First-principles data

GaAs [F-43m], V_Ga at the As core of the vacancy-type Frank partial, 1/3⟨111⟩ partial dislocation, line along ⟨110⟩, fault in the (111) plane, core configuration of lowest energy found, periodic images of the defect 16.0 Å apart along the line by r2SCAN (remark: this method missed its lab check in Si; includes the potential of a charged line, which depends on the cell; may include the metastable core's own relaxation) → Eb to the dislocation (Eb > 0 attractive), EF − E_VBM = 0.09 eV 2.82 eV, Eb to the dislocation (Eb > 0 attractive), EF − E_VBM = 0.85 eV 1.89 eV
Ta [Im-3m], Cl interstitial at the 1/2⟨111⟩ edge dislocation, b = 1/2⟨111⟩, line direction ⟨112⟩, slip plane (110), defect spacing of 8.0 Å along the line by r²SCAN on PBEsol geometries (remark: this method missed its lab check) → defect–dislocation interaction energy, with attraction counted as positive 1.39 eV
SiC [P63mc], Li interstitial at the Si-core 90° basal Shockley partial dislocation, 4H polytype, Burgers vector 1/3⟨1-100⟩, line along ⟨11-20⟩, glide plane (0001), core structure: glide set, with the double-period reconstruction, one defect per 12.3 Å of line by r2SCAN (remark: this method missed its lab check in Si) → Eb to the dislocation (Eb > 0 attractive), EF − E_VBM = 0.48 eV 0.55 eV, Eb to the dislocation (Eb > 0 attractive), EF − E_VBM = 2.4 eV 0.55 eV
Si [Fd-3m], C substituting for Si at the vacancy-type Frank partial dislocation, Burgers vector 1/3⟨111⟩, line along ⟨110⟩, fault plane (111), core structure: 5/7 ring, with every atom fourfold, one defect per 15.4 Å of line by r2SCAN (remark: this method missed its lab check) → Eb to the dislocation (Eb > 0 attractive), EF − E_VBM = 0.15 eV 1.70 eV, Eb to the dislocation (Eb > 0 attractive), EF − E_VBM = 0.54 eV 1.70 eV
ZnO [P63mc], V_Zn at an (a+c)-type threading dislocation, 1/3⟨11-23⟩ dislocation on (1-100), line parallel to [0001], energetically preferred core among those found, defect–defect distance along the line 10.4 Å by r2SCAN (remark: this method missed its lab check in Si; may not be converged with the cell's size) → Eb to the dislocation (Eb > 0 attractive), EF at midgap, q_core = 0, q_bulk = -2 2.06 eV, binding energy to the dislocation in charge state 0 (positive = attractive) 2.58 eV, binding energy to the dislocation in charge state -1 (positive = attractive) 2.24 eV, binding energy to the dislocation in charge state -2 (positive = attractive) 1.98 eV
C [Fd-3m], H_i at the Lomer dislocation, Burgers vector 1/2⟨110⟩, line along ⟨110⟩, glide plane (001), core structure: 5/7 ring, one defect per 10.1 Å of line by dielectric-dependent r²SCAN hybrid on r²SCAN geometries (remark: the same calculation in r2SCAN missed its lab check in Si; the crystal between the cell's cores is strongly sheared) → binding energy to the dislocation in charge state 0 (positive = attractive) 4.08 eV
GaSb [F-43m], boron on the gallium sublattice at the Sb-core 30° Shockley partial dislocation, Burgers vector 1/6⟨112⟩, line along ⟨110⟩, glide plane (111), core structure: glide set, with its core atoms paired along the line, one defect per 17.3 Å of line by dielectric-dependent r²SCAN hybrid on r²SCAN geometries (remark: the same calculation in r2SCAN missed its lab check in Si; an electronic state is unsure) → binding energy to the dislocation in charge state 0 (positive = attractive) 0.26 eV
AlN [P63mc], interstitial O at the threading screw (c-type) dislocation, Burgers vector b = [0001], ξ ∥ [0001], most stable core structure found, defect spacing of 10.0 Å along the dislocation line by r2SCAN (remark: this method missed its lab check in Si) → Eb to the dislocation (Eb > 0 attractive), EF − E_VBM = 1.18 eV 6.62 eV, Eb to the dislocation (Eb > 0 attractive), EF − E_VBM = 3.33 eV 5.86 eV
InP [F-43m], Ge on In's site at the perfect screw dislocation, Burgers vector 1/2⟨110⟩, line along ⟨110⟩, core structure: glide set, reconstructed with a double period, one defect per 16.7 Å of line by HSE06 on r²SCAN geometries (remark: the same calculation in r2SCAN missed its lab check in Si) → binding energy to the dislocation in charge state +1 (positive = attractive) 0.31 eV
W [Im-3m], Re_W at the 1/2⟨111⟩ edge dislocation, b = 1/2⟨111⟩, line direction ⟨112⟩, slip plane (110), defect spacing of 7.7 Å along the line by RPBE on PBEsol geometries (remark: the same calculation in r2SCAN missed its lab check) → defect–dislocation interaction energy, with attraction counted as positive 0.52 eV
Ge [Fd-3m], lead replacing germanium at the Shockley partial of 90° character, Burgers vector 1/6⟨112⟩, line along ⟨110⟩, glide plane (111), core structure: glide set, with the double-period reconstruction, one defect per 16.1 Å of line by HSE06 on r²SCAN geometries (remark: the same calculation in r2SCAN missed its lab check in Si; an electronic state is unsure) → binding energy to the dislocation in charge state 0 (positive = attractive) 0.49 eV
AlAs [F-43m], Mn substituting for Al at the Al core of a 30° Shockley partial, Burgers vector 1/6⟨112⟩, line along ⟨110⟩, glide plane (111), core structure: glide set, with its core atoms paired along the line, one defect per 16.1 Å of line by HSE06 on r²SCAN geometries (remark: the same calculation in r2SCAN missed its lab check in Si; includes the potential of a charged line, which depends on the cell) → Eb to the dislocation (Eb > 0 attractive), EF at midgap, q_core = +1, q_bulk = -1 0.62 eV, binding energy to the dislocation in charge state +1 (positive = attractive) 2.34 eV, binding energy to the dislocation in charge state -1 (positive = attractive) 0.07 eV
CdTe [F-43m], Na interstitial at the Te-core 30° Shockley partial dislocation, dislocation with b = 1/6⟨112⟩ and u = ⟨110⟩ on the (111) slip plane, lowest-energy core found, one defect per 18.5 Å of dislocation by HSE06 on r²SCAN geometries (remark: the same calculation in r2SCAN missed its lab check in Si; includes the potential of a charged line, which depends on the cell) → Eb to the dislocation (Eb > 0 attractive), EF − E_VBM = 0.82 eV 0.83 eV, Eb to the dislocation (Eb > 0 attractive), EF − E_VBM = 1.46 eV 0.83 eV
Ag [Fm-3m], Os_Ag at the 1/2⟨110⟩ edge dislocation, b = 1/2⟨110⟩, line direction ⟨112⟩, slip plane (111), defect spacing of 9.9 Å along the line by PBEsol (remark: the same calculation in r2SCAN missed its lab check) → defect–dislocation interaction energy, with attraction counted as positive 0.03 eV
Nb [Im-3m], Sn on Nb's site at the 1/2⟨111⟩ edge dislocation, Burgers vector 1/2⟨111⟩, line along ⟨112⟩, glide plane (110), one defect per 8.0 Å of line by r²SCAN on PBEsol geometries (remark: this method missed its lab check in other metals) → defect–dislocation interaction energy, with attraction counted as positive -0.01 eV
AlSb [F-43m], Mg substituting for Al at the Al core of a 30° Shockley partial, Burgers vector 1/6⟨112⟩, line along ⟨110⟩, glide plane (111), core structure: glide set, with its core atoms paired along the line, one defect per 17.5 Å of line by HSE06 on r²SCAN geometries (remark: the same calculation in r2SCAN missed its lab check in Si; includes the potential of a charged line, which depends on the cell) → binding energy to the dislocation in charge state -1 (positive = attractive) 0.15 eV
GaP [F-43m], silicon on the phosphorus sublattice at the Ga-core 90° Shockley partial dislocation, Burgers vector 1/6⟨112⟩, line along ⟨110⟩, glide plane (111), core structure: glide set, with the double-period reconstruction, one defect per 15.4 Å of line by HSE06 on r²SCAN geometries (remark: the same calculation in r2SCAN missed its lab check in Si; only the best place tried, as it's hardly bound or is repelled; includes the potential of a charged line, which depends on the cell) → Eb to the dislocation (Eb > 0 attractive), EF at midgap, q_core = +1, q_bulk = -1 0.26 eV
Au [Fm-3m], Bi on Au's site at the 1/2⟨110⟩ 60° dislocation, Burgers vector 1/2⟨110⟩, line along ⟨110⟩, glide plane (111), one defect per 8.7 Å of line by r²SCAN on PBEsol geometries (remark: this method missed its lab check in other metals) → defect–dislocation interaction energy, with attraction counted as positive 0.42 eV
Cu [Fm-3m], Bi on Cu's site at the 1/2⟨110⟩ 60° dislocation, Burgers vector 1/2⟨110⟩, line along ⟨110⟩, glide plane (111), one defect per 7.6 Å of line by r²SCAN on PBEsol geometries (remark: this method missed its lab check) → defect–dislocation interaction energy, with attraction counted as positive 0.73 eV
GaN [P63mc], Zn replacing Ga at a screw-type threading dislocation with a c-type Burgers vector, Burgers vector b = [0001], ξ ∥ [0001], most stable core structure found, defect spacing of 10.4 Å along the dislocation line by HSE06 on r²SCAN geometries (remark: the same calculation in r2SCAN missed its lab check in Si) → Eb to the dislocation (Eb > 0 attractive), EF − E_VBM = 1.36 eV 1.66 eV, Eb to the dislocation (Eb > 0 attractive), EF − E_VBM = 3.07 eV 0.71 eV